First-principles data

With r²SCAN, we obtain for Ba4O5H2 (space group #164) a volume of 18.4 Å³/atom.

Calculations on Mn3Ti2Si (space group #194) with r²SCAN yield a mean energy of a set of vacancies of 2.30 eV.

Calculations on CoNiCuS4 (space group #74) with r2SCAN+rVV10 yield a net moment of 0.00 μB/atom.

With r²SCAN, we obtain for the (-311) surface of CeHf7O16 (space group P-1) a surface energy of 1.31 J/m2.

With HSE06, we obtain for Sr8P5F (space group #1) a calculated least direct gap of 1.54 eV and a calculated band gap with spin-orbit coupling of 1.53 eV.

Calculations on Cu3In2 (space group P-3m1) with r²SCAN yield a volume of 16.6 Å³/atom.

Calculations on rhombohedral neodymium oxyfluoride with HSE06 (remark: 4f levels left out) yield a calculated band gap of 6.03 eV.

Calculations on Ni3Y2Si5 (space group #72) with r²SCAN yield a volume of 14.9 Å³/atom.

With r2SCAN+rVV10, we obtain for a Cu4ScLa(20-23) slab (space group #191) a surface energy of 1.47 J/m2.

With r2SCAN+rVV10, we obtain for a NbHf2Ge2(111) slab (space group #127) a surface energy of 2.36 J/m2.

With r²SCAN, we obtain for Ti4ON3 (space group #221) a bulk modulus of 284 GPa.

With HSE06+D3, we obtain for CdBe4Te5 (space group I-4) an energy of formation of -0.43 eV/atom.

Calculations on HfSe (space group #225) with r²SCAN yield a density of 10.84 g/cm³, a cohesive energy of 5.24 eV/atom and a states at Fermi level of 0.662 per eV per atom.

With HSE06, we obtain for Sr2ZnWO6 (space group P21/c) a calculated least direct gap of 4.78 eV.

With r2SCAN+rVV10, we obtain for a SnSrO2(001) slab (space group #11) a semilocal electron affinity of 3.37 eV and a semilocal ionisation energy of 5.49 eV.

With HSE06, we obtain for BiHoS3 (space group #62) (remark: 4f levels left out) a calculated band gap of 2.37 eV.

Calculations on AcSnSe3 (space group P21/c) with r²SCAN yield an electronic permittivity by r2SCAN of 7.36.

Calculations on Hf48Mg15GeN16 (space group #42) with r²SCAN yield a density of 10.88 g/cm³, an energy above competing phases of 101 meV/atom, a cohesive energy of 5.91 eV/atom and a states at Fermi level of 0.54 per eV per atom.

Calculations on Cd(OH)F (space group Pmn21) with HSE06+D3 yield a calculated least direct gap of 3.84 eV, a calculated band gap with spin-orbit coupling of 3.79 eV, a density of 5.42 g/cm³ and an energy above competing phases of 9 meV/atom.

With r2SCAN+rVV10, we obtain for MgHg3S4 (space group P-43m) a density of 6.32 g/cm³, an energy above competing phases of 54 meV/atom and a cohesive energy of 2.60 eV/atom.

With r²SCAN, we obtain for CuAlTeS (space group Cc) an energy of formation of -0.66 eV/atom.

Calculations on a SrLaO4(100) slab (space group #38) with r2SCAN+rVV10 yield a surface energy of 0.87 J/m2.

Calculations on manganous phosphate (space group #14) with r2SCAN+U (remark: the magnetic order is undecided) yield a largest atomic moment of 4.25 μB, a magnetisation of 0.37 T and a lead of parallel spins over the best other order of -10 meV per magnetic atom.

Calculations on Ni2Te4Br (space group #63) with r2SCAN+rVV10 yield a volume of 25.2 Å³/atom.